Computed values

According to DFT-HSE06, the (Sn_C + Mg_C) complex in C (carbon) in Fd-3m, no. 227 (charge +2, spin 1, about C3v symmetry, nucleus: C with 4 C at 1.53 to 1.55 Å, 2.37 Å from the atom with the most spin, mean of 3 alike) (remark: probably depends on the cell's size) has an isotropic HFCC for ¹³C of 5.23 MHz, a dipolar ¹³C hyperfine coupling constant T (A∥ = a_iso + 2T) of 1.62 MHz, a net unpaired spin inside the atomic Voronoi polyhedron of 0.022 electrons, a PAW-sphere s spin population of the atom of 0.002 electrons and a Np↑ − Np↓ in the atom's PAW sphere of 0.016 electrons. According to DFT-HSE06, the (Mg_Si + B_Si) complex in 4H-carborundum in P6_3mc, no. 186 (4H polytype, charge -1, spin 1, on the quasi-cubic site of Si and the quasi-cubic site of Si, about C1 symmetry, nucleus: C with 3 Si at 1.83 Å and 1 Mg at 2.09 Å, 3.6 Å from the atom with the most spin) (remark: the ground state is unsure) has an isotropic HFCC for ¹³C of 6.70 MHz, a dipolar ¹³C hyperfine coupling constant T (A∥ = a_iso + 2T) of 5.30 MHz, a net unpaired spin inside the atomic Voronoi polyhedron of 0.108 electrons, a PAW-sphere s spin population of the atom of 0.004 electrons and a Np↑ − Np↓ in the atom's PAW sphere of 0.061 electrons.